Computed values

1. rhombohedral perovskite lanthanum aluminium oxide, defect pair of a strontium dopant on a lanthanum site and a hafnium dopant on an aluminum site, lowest-energy configuration for each charge state: HSE06 (remark: rough, as the host's stress is far from linear; the supercell may bias an open shell's anisotropy; a charge isn't stable at this strain; not checked against measurements) Fermi level above E_V at which the stable charge state changes between +2 and +1, for the lowest-energy defect orientation at -1% strain under uniaxial stress along [100] -0.059 eV